{"formula": "sphalerite-structure AlN:(B,La) with 8.33 at.% B and 8.33 at.% La relative to all cations", "case": "unstressed, disorder represented by a single Al40B4La4N48 quasirandom cell", "xc": "HSE06 on r2SCAN+rVV10 geometries", "remark": "not checked against measurements", "ΔE vs. wurtzite (B4) [meV per formula unit]": 57.1}
{"formula": "sphalerite-structure Al0.67Sc0.33N:(Zn,Si) with 2.08 at.% Zn and 2.08 at.% Si relative to all cations", "case": "unstressed, disorder represented by a single Al30Sc16SiZnN48 quasirandom cell", "xc": "GGA-PBEsol", "remark": "not checked against measurements", "ΔE vs. wurtzite (B4) [meV per formula unit]": 95.9}